First-principles data

DFT-r2SCAN gives HfRhCuSn (space group F-43m) a ΔHf of -0.53 eV/atom.
DFT-r2SCAN gives Tl3Mg2US6 (space group C2/m) a ΔHf of -1.22 eV/atom.
r²SCAN+U gives Ni2O3 (space group Ia-3) a ΔHf of -0.92 eV/atom. In experiments on Ni2O3 (phase not stated), the formation enthalpy is -489.5 kJ/mol, or -1.015 eV/atom.
r²SCAN+rVV10 predicts that KLi2LaSb2 (space group P-3m1) has a ΔHf of -0.98 eV/atom.
DFT-r2SCAN gives Fe5NiPt4 (space group Pmmm) a ΔHf of -0.29 eV/atom.
r²SCAN+rVV10 gives Cs3SbSe3 (space group P213) a ΔHf of -1.16 eV/atom.
DFT-r2SCAN predicts that Ca4PuH10 (space group R-3m) has a ΔHf of -0.64 eV/atom.
DFT-r2SCAN predicts that Li6BeO4 (space group P63mc) has a ΔHf of -2.15 eV/atom.
DFT-r2SCAN gives CaPdUSe3 (space group P21/m) a ΔHf of -1.51 eV/atom.
DFT-r2SCAN predicts that Mg2PtCu (space group Fm-3m) has a ΔHf of -0.53 eV/atom.
DFT-r2SCAN gives CeAgGe (space group P63mc) a ΔHf of -0.65 eV/atom.
r²SCAN+U gives KGe2V3O9 (space group P63/mmc) a ΔHf of -2.28 eV/atom.
r²SCAN+rVV10 predicts that AlReCl8 (space group Cmcm) has a ΔHf of -1.23 eV/atom.
DFT-r2SCAN predicts that ScRhPdPt (space group Pmmm) has a ΔHf of -0.85 eV/atom.
DFT-r2SCAN gives MnCo3 (space group P-6m2) a ΔHf of 0.13 eV/atom.
DFT-r2SCAN predicts that Ti2MnRh5 (space group Pbam) has a ΔHf of -0.70 eV/atom.
r²SCAN+rVV10 gives CsPrCdTe3 (space group Cmcm) a ΔHf of -1.32 eV/atom.
r²SCAN+rVV10 predicts that SrPb3Br8 (space group R-3m) has a ΔHf of -1.36 eV/atom.
DFT-r2SCAN predicts that SrPtSn2 (space group Cmcm) has a ΔHf of -0.81 eV/atom.
r²SCAN+rVV10 gives C5H5AgO4 (space group C2/c) a ΔHf of -0.54 eV/atom.
r²SCAN+rVV10 gives Na3Ac2USe6 (space group C2/m) a ΔHf of -1.84 eV/atom.
r²SCAN+rVV10 gives Cs3La2AcS6 (space group C2/m) a ΔHf of -2.19 eV/atom.
r²SCAN+rVV10 predicts that Rb3PbMg2Cl9 (space group P-3m1) has a ΔHf of -2.11 eV/atom.
DFT-r2SCAN predicts that Ti2PdPtZn4 (space group P-4m2) has a ΔHf of -0.51 eV/atom.
DFT-r2SCAN predicts that Mg6Zn2In (space group Immm) has a ΔHf of -0.07 eV/atom.
DFT-r2SCAN gives Ti2Ir5AlB2 (space group P4/mbm) a ΔHf of -0.82 eV/atom.
DFT-r2SCAN gives Hf6Fe5Rh (space group Immm) a ΔHf of -0.27 eV/atom.
DFT-r2SCAN predicts that MnFe2Ge3 (space group Cmmm) has a ΔHf of -0.04 eV/atom.
r²SCAN+rVV10 predicts that SrCa8Bi6 (space group R-3) has a ΔHf of -1.04 eV/atom.
r²SCAN+U predicts that CuOsF7 (space group Imma) has a ΔHf of -1.96 eV/atom.
DFT-r2SCAN gives ScAg2In (space group P63/mmc) a ΔHf of -0.26 eV/atom.
DFT-r2SCAN gives Fr2KInF6 (space group Fm-3m) a ΔHf of -2.99 eV/atom.